* NbCo2Te3 [P21/m], sheet, 2 layers: HSE06 DOS within ~0.2 eV of E_F 0.085 states/eV per atom, maximum atom-resolved spin moment 2.004 Bohr magnetons
* ZrInSeS(11-20) surface [No. 160], 7.2 Å film: r²SCAN DOS within ~0.2 eV of E_F 0.400 states/eV per atom
* CaRuRhC2 [No. 119]: SOGGA DOS within ~0.2 eV of E_F 0.354 states/eV per atom
* V2WMo2 [R-3m]: r2SCAN+rVV10 DOS within ~0.2 eV of E_F 0.553 states/eV per atom
* TaCo4Ga3(100) surface [No. 139], 8.2 Å film: r2SCAN+rVV10 DOS within ~0.2 eV of E_F 0.458 states/eV per atom, spin polarization near E_F -10.06 %, maximum atom-resolved spin moment 1.291 Bohr magnetons
* V5Al3(100) surface [No. 119], 9.2 Å film: r²SCAN DOS within ~0.2 eV of E_F 0.832 states/eV per atom
* beta-tungsten diphosphide: r²SCAN DOS within ~0.2 eV of E_F 0.168 states/eV per atom
* MgTaNi2 [P4/mmm], (110) surface, 8.7 Å film: r²SCAN DOS within ~0.2 eV of E_F 0.530 states/eV per atom
* Hf2CuGa2 [P4/mbm]: r²SCAN (remark: doubtful) DOS within ~0.2 eV of E_F 0.354 states/eV per atom
* Sc3PdNi2(110) surface [No. 123], 9.0 Å film: r²SCAN DOS within ~0.2 eV of E_F 0.613 states/eV per atom
* Ti2InN [P63/mmc], (10-10) surface, 10.6 Å film: HISS DOS within ~0.2 eV of E_F 0.537 states/eV per atom
* TaWN2 [No. 36]: r2SCAN+SOC DOS within ~0.2 eV of E_F 0.397 states/eV per atom
* MgTi2C(11-20) surface [No. 166], 9.2 Å film: PBEsol DOS within ~0.2 eV of E_F 0.851 states/eV per atom
* Hf3Ta2S2Se8 [No. 8], ultrathin sheet, 2 layers: r2SCAN+D3(BJ) DOS within ~0.2 eV of E_F 0.317 states/eV per atom
* ScRu2P2(100) surface [No. 139], 6.0 Å film: r²SCAN DOS within ~0.2 eV of E_F 0.587 states/eV per atom
* MgNi [P63/mmc], (10-10) surface, 12.9 Å film: r²SCAN DOS within ~0.2 eV of E_F 0.605 states/eV per atom
* MnCo5 [No. 123]: HSE03 DOS within ~0.2 eV of E_F 0.335 states/eV per atom, spin polarization near E_F -38.24 %, maximum atom-resolved spin moment 3.668 Bohr magnetons
* LaCo2Ga5(100) surface [No. 71], 9.9 Å film: HSE06 DOS within ~0.2 eV of E_F 0.458 states/eV per atom
* Ti3Ru3Ni2Al2(010) surface [No. 38], 8.3 Å film: HSE06 DOS within ~0.2 eV of E_F 0.478 states/eV per atom
* NbIrB3 [No. 63]: mBEEF DOS within ~0.2 eV of E_F 0.260 states/eV per atom
* Zr6RuIn [No. 148]: GAM DOS within ~0.2 eV of E_F 1.086 states/eV per atom
* Ti4Rh5Al(110) surface [No. 123], 4.1 Å film: PBEsol DOS within ~0.2 eV of E_F 0.859 states/eV per atom
* D019 Fe3Ga(10-10) surface, 4.4 Å film: r²SCAN DOS within ~0.2 eV of E_F 0.643 states/eV per atom, spin polarization near E_F -49.54 %, maximum atom-resolved spin moment 2.684 Bohr magnetons
* Hf5TaRu6(001) surface [No. 71], 20.3 Å film: SG4 DOS within ~0.2 eV of E_F 0.459 states/eV per atom
* BaCu2In(10-10) surface [No. 194], 3.9 Å film: PBEsol (remark: doubtful) DOS within ~0.2 eV of E_F 0.706 states/eV per atom
* HfPdCuIn(110) surface [No. 216], 9.1 Å film: PBEsol DOS within ~0.2 eV of E_F 0.595 states/eV per atom
* Hf2MnRh [P4/mmm], (110) surface, 4.5 Å film: PBEsol DOS within ~0.2 eV of E_F 1.010 states/eV per atom, spin polarization near E_F -38.76 %, maximum atom-resolved spin moment 2.110 Bohr magnetons
* Pd5Ni4(001) surface [No. 71], 10.8 Å film: r²SCAN DOS within ~0.2 eV of E_F 0.869 states/eV per atom, spin polarization near E_F -66.04 %, maximum atom-resolved spin moment 1.160 Bohr magnetons
* ordered InAs0.6Sb0.4(100) surface [No. 12], 9.3 Å film: LDA DOS within ~0.2 eV of E_F 0.500 states/eV per atom
* Nb4AuSiC2 [P-6m2]: HSE06 DOS within ~0.2 eV of E_F 0.355 states/eV per atom
* YZrP2 [No. 166]: r2SCAN+SOC DOS within ~0.2 eV of E_F 0.374 states/eV per atom, mean carrier speed at the Fermi energy 6.503 10⁵ m/s
* BaMgAu2, (11-20)-oriented film, about 14 Å thick (on the ordered crystal's own axes), with Ag for the outermost Au: HSE06 DOS within ~0.2 eV of E_F 0.474 states/eV per atom